Simulation summary

compound & space group & case & theory & Seebeck coefficient (1e+18 cm⁻³ doping, 600 K) [uV/K] & Seebeck coefficient (1e+19 cm⁻³ doping, 600 K) [uV/K] & Seebeck coefficient (1e+20 cm⁻³ doping, 600 K) [uV/K] & Seebeck coefficient (1e+21 cm⁻³ doping, 600 K) [uV/K] \\
\hline
LuHCl & #166 & n-type conduction & HSE06 + spin-orbit coupling & -29 & -29 & -31 & -36 \\
TlBiTe2 & #166 & valence-band holes & HSE06 + spin-orbit coupling & 25 & 125 & 140 & 74 \\